Computed values

InGaZnO₄ in the amorphous phase, O atom (bonded to 1 In, 1 Ga and 1 Zn; 3.27 Å from the defect) at an O vacancy (charge 0; the missing O was bonded to 2 In, 1 Ga and 1 Zn; nearest metals In at 1.8 Å, Zn at 1.9 Å, Ga at 2.2 Å, In at 2.7 Å and Zn at 3.2 Å)
functional: HSE06 on r2SCAN geometries
remark: such values missed their lab check; a learned potential made the glass
quadrupole coupling C_Q of ¹⁷O: 4.44 MHz

amorphous indium-gallium oxide (1:2 In:Ga), O atom (bonded to 2 In and 2 Ga; 3.77 Å from the defect) at an O vacancy holding one H (charge -1; as H on metal; the missing O was bonded to 2 In and 2 Ga; nearest metals Ga at 1.9 Å, Ga at 2.4 Å, In at 2.5 Å, In at 2.6 Å and In at 2.7 Å)
functional: LAK on r2SCAN geometries
remark: such values missed their lab check; a learned potential made the glass; metals trap two of the electrons, and in HSE06 such forms are almost never as stable as charge +1
quadrupole coupling C_Q of ¹⁷O: -1.79 MHz

amorphous indium-gallium oxide (3:1 In:Ga), O atom (bonded to 3 In; 3.01 Å from the defect) at interstitial H (charge +1; as a hydroxyl; nearest metals In at 2.5 Å, In at 2.6 Å, In at 2.8 Å, In at 2.9 Å and In at 2.9 Å)
functional: HSE06 on r2SCAN geometries
remark: such values missed their lab check; a learned potential made the glass
quadrupole coupling C_Q of ¹⁷O: 5.42 MHz

a-In–Ga–Zn–O with cation ratio In:Ga:Zn = 2:1:2, O atom (bonded to 2 In, 1 Ga and 1 Zn; 2.30 Å from the defect) at an O vacancy (charge +2; the missing O was bonded to 2 In, 1 Ga and 1 Zn; nearest metals Zn at 1.9 Å, Ga at 2.0 Å, In at 2.4 Å, In at 2.6 Å and Ga at 3.3 Å)
functional: r2SCAN meta-GGA
remark: such values missed their lab check; a learned potential made the glass
quadrupole coupling C_Q of ¹⁷O: -2.56 MHz
field-gradient asymmetry η: 0.77

amorphous In-Ga-Zn oxide (In:Ga:Zn = 2:1:1), O atom (bonded to 2 In and 1 Zn; 3.16 Å from the defect) at interstitial H (charge -1; as a hydroxyl; nearest metals In at 2.5 Å, Zn at 2.5 Å, In at 2.6 Å, In at 2.6 Å and Zn at 2.7 Å)
functional: r2SCAN meta-GGA
remark: such values missed their lab check; a learned potential made the glass; metals trap two of the electrons, and in HSE06 such forms are almost never as stable as charge +1
quadrupole coupling C_Q of ¹⁷O: 3.97 MHz
field-gradient asymmetry η: 0.59

a-In–Ga–Zn–O with cation ratio In:Ga:Zn = 3:1:2, O atom (bonded to 1 In and 3 Zn at 1.87 to 2.25 Å), pristine structure from quench run 5
functional: r2SCAN with semicore states
remark: such values missed their lab check; a learned potential made the glass
quadrupole coupling C_Q of ¹⁷O: 1.75 MHz

a-In–Ga–Zn–O with cation ratio In:Ga:Zn = 5:1:3, O atom (bonded to 2 In, 1 Ga and 1 Zn; 3.37 Å from the defect) at interstitial H (charge +1; as a hydroxyl; nearest metals In at 2.3 Å, In at 2.5 Å, In at 2.6 Å, Ga at 2.6 Å and In at 3.2 Å)
functional: r2SCAN meta-GGA
remark: such values missed their lab check; a learned potential made the glass
quadrupole coupling C_Q of ¹⁷O: 4.06 MHz
field-gradient asymmetry η: 0.43

amorphous indium-gallium oxide (1:1 In:Ga), O atom (bonded to 2 In and 1 Ga; 2.23 Å from the defect) at interstitial H (charge +1; as a hydroxyl; nearest metals Ga at 2.5 Å, Ga at 2.6 Å, In at 2.7 Å, In at 3.0 Å and In at 3.0 Å)
functional: LAK on r2SCAN geometries
remark: such values missed their lab check; a learned potential made the glass
quadrupole coupling C_Q of ¹⁷O: 5.01 MHz